First-principles data

the reaction Ir(hfac)(CO)2* + O* → Ir(hfac)(CO)* + CO2* on Ir(211), hfac: hexafluoroacetylacetonate by RPBE//rev-vdW-DF2 (remark: only an estimate, as no saddle converged) -> barrier height from the separately adsorbed reactants 1.91 eV
step CH₃OH* + Cl* → CH₃O* + HCl* on Rh(211) with a preadsorbed Cl coverage of 5.6 nm⁻², A = 1.07 nm² by RPBE//rev-vdW-DF2 -> barrier height from the separately adsorbed reactants 1.00 eV, reverse barrier height, Eb,rev, from products at infinite separation on the surface 0.27 eV
reaction ZrCl₂* + H* → ZrCl* + HCl* on Al-terminated D023-ZrAl₃(110) by r²SCAN+rVV10//rev-vdW-DF2 (remark: the same calculation in rev-vdW-DF2 missed its lab check; a lower minimum lies just before the saddle) -> barrier height from the separately adsorbed reactants 2.09 eV
step RuCl₂(CO)₃* + H* → RuCl(CO)₃* + HCl* on Ru(0001) with a preadsorbed H coverage of 9.8 nm⁻², A = 1.02 nm² by r²SCAN+rVV10//rev-vdW-DF2 (remark: the same calculation in rev-vdW-DF2 missed its lab check on clean surfaces' barriers; the barrier may be too high, as the path starts above the reactants' lowest state; the barrier may be too low, as DFT didn't follow the whole path; DFT didn't follow the whole path) -> barrier height from the separately adsorbed reactants 1.63 eV